When neutral antisite Sn on the Bi sublattice in SnBiSbTe4 (R3m) (28-atom cell, chemical potentials of the pure elements) is calculated with PET-OMat-S (machine-learned potential) (remark: doubtful: it includes the strain energy of another functional's geometry), the formation energy is -0.14 eV. When neutral antisite Li on the Rh sublattice (14-fold site) in Li2ZrRh4Bi (R-3m) (32-atom cell, chemical potentials of the pure elements) is calculated with PET-MAD-S 1.6 (machine-learned potential), the formation energy is 0.13 eV. We ran LDA on a neutral B interstitial in orthorhombic PtSi (Pnma) (32-atom cell, Si-rich) (remark: doubtful: it includes the strain energy of another functional's geometry) and found that its formation energy is 3.85 eV. We ran MACE-MPA-0 (machine-learned potential) on a neutral vacant Al site (next to 8 Al, 2 Nb and 2 Ti) in TiNbAl6 (C2/m) (24-atom cell, chemical potentials of the pure elements) and found that its formation energy is 2.15 eV. When neutral F at an interstitial site in 2H-WSe2 (P63/mmc) (biaxially strained by +2.4% in the (0001) plane, supercell of 24 atoms, selenium-rich) is calculated with LDA (remark: doubtful: it includes the strain energy of another functional's geometry), the formation energy is -0.66 eV. We ran PBEsol on neutral antisite In on the Sc sublattice in InScO3 (R32) (40-atom cell, chemical potentials of the pure elements) and found that its formation energy is 4.87 eV. When neutral F at an interstitial site in ordered InP0.25As0.75 (Pmm2) (32-atom cell, chemical potentials of the pure elements) is calculated with LDA, the formation energy is -2.48 eV. When a neutral vacant C site (site 2 of 2) in Ta2TiC3 (Immm) (30-atom cell, chemical potentials of the pure elements) is calculated with PET-OMAD-S (machine-learned potential), the formation energy is 0.71 eV. When a neutral vacant Hf site in ordered Hf0.25Zr0.5Ti0.25O2 (I-4) (48-atom cell, chemical potentials of the pure elements) is calculated with RPBE (remark: doubtful: it includes the strain energy of another functional's geometry), the formation energy is 15.63 eV. When a neutral vacant Si site (next to 3 Nb, 4 Sc and 2 Si) in ScNbSi2 (Pmc21) (32-atom cell, chemical potentials of the pure elements) is calculated with PBE, the formation energy is 2.49 eV. When neutral antisite Sc on the Y sublattice in YScN2 (P4/mmm) (32-atom cell, chemical potentials of the pure elements) is calculated with PBEsol, the formation energy is -0.52 eV. When neutral C at an interstitial site in TaSnS2 (P63/mmc) (32-atom cell, chemical potentials of the pure elements) is calculated with PBE, the formation energy is 3.03 eV. We ran r2SCAN+D3(BJ) on a neutral vacant W site in 2H-WS2 (P63/mmc) (supercell of 24 atoms, under tungsten-rich conditions) and found that its formation energy is 6.62 eV. When neutral H at an interstitial site in alpha-cristobalite GeO2 (P41212) (supercell of 24 atoms, under germanium-rich conditions) is calculated with r2SCAN (remark: doubtful: it includes the strain energy of another functional's geometry), the formation energy is 1.62 eV. We ran PBEsol on a neutral native Sb interstitial in ordered In0.75Ga0.25Sb (P-43m) (32-atom cell, chemical potentials of the pure elements) (remark: doubtful: it includes the strain energy of another functional's geometry) and found that its formation energy is 1.94 eV. When a neutral vacant Si site (site 6 of 7) in ordered Ge0.125Si0.875 (R3m) (supercell of 32 atoms, under germanium-rich conditions) is calculated with LDA (remark: doubtful: it includes the strain energy of another functional's geometry), the formation energy is 3.31 eV. We ran LDA on a neutral native Si interstitial in fluorite-type CoSi2 (supercell of 48 atoms, under cobalt-rich conditions) (remark: doubtful) and found that its formation energy is 2.35 eV. When neutral antisite Ge on the Si sublattice (site 1 of 2) in ordered Ge0.25Si0.75O2 (Cmmm) (48-atom cell, chemical potentials of the pure elements) is calculated with LDA (remark: doubtful: it includes the strain energy of another functional's geometry), the formation energy is 3.18 eV. We ran PBE on neutral antisite B on the As sublattice in BAs (I-4m2) (biaxially strained by -0.8% in the (001) plane, supercell of 32 atoms, boron-rich) and found that its formation energy is 2.32 eV. We ran MACE-MPA-0 (machine-learned potential) on a neutral vacant Ba site (20-fold site) in orthorhombic Ba2SiO4 (Pnma) (28-atom cell, chemical potentials of the pure elements) and found that its formation energy is 7.38 eV. When a neutral vacant B site in LuNi2B2C (I4/mmm) (30-atom cell, chemical potentials of the pure elements) is calculated with LDA, the formation energy is 2.11 eV. When neutral antisite Ta on the Nb sublattice in ordered Ta0.5Nb0.5Te4 (P422) (40-atom cell, chemical potentials of the pure elements) is calculated with PET-OMAD-S (machine-learned potential), the formation energy is 0.40 eV. We ran SevenNet-0 (machine-learned potential) on a neutral native Ti interstitial in 1T-TiS2 (P-3m1) (supercell of 27 atoms, under titanium-rich conditions) (remark: doubtful: it includes the strain energy of another functional's geometry) and found that its formation energy is -3.06 eV. When neutral antisite Al on the Ga sublattice in ordered LiGa0.5Al0.5Ge (R3m) (24-atom cell, chemical potentials of the pure elements) is calculated with r2SCAN (remark: doubtful: it includes the strain energy of another functional's geometry), the formation energy is -0.10 eV.